crystal & symmetry & case & theory & result \\
\hline
CoRh & Pnma & - & OFR2 & density of states within about 0.2 eV of the Fermi energy 1.468 states/eV per atom; spin polarization around the Fermi energy 11.97 %; maximum site-projected spin moment 1.874 μ_B \\
ordered Hf0.75Zr0.25S2 & R-3m & - & SevenNet-l3i5+D3(BJ) (machine-learned potential) & mean atomic volume 22.2 Å³/atom \\
Pd2CoFe & P3m1 & - & PBEsol & unit-cell parameter a 2.680 Å; length of lattice vector c 8.355 Å; calculated density 10.47 g/cm³; mean nearest-neighbour distance 2.493 Å \\
Hg3Cd2S4Se & Imm2 & - & PBEsol & enthalpy of formation -0.35 eV/atom \\
Pt2Zr2Se5Te3 & Pm & +1.6% [100] uniaxial strain & rev-vdW-DF2 & mean atomic volume 24.8 Å³/atom \\
CdPb4Se5 & I4/mmm & - & optPBE-vdW & enthalpy of formation -0.57 eV/atom \\
Ca2CoNi3 & C2/m & +3.6% uniaxial strain along [010] & r2SCAN & magnetic moment per atom 0.03 μB per atom \\
AlAsSSe3 & P1 & +1.6% uniaxial strain along [010], other dimensions held & OFR2 & strain energy 0.503 meV/atom; σ (uniaxial, tension positive) 0.507 GPa \\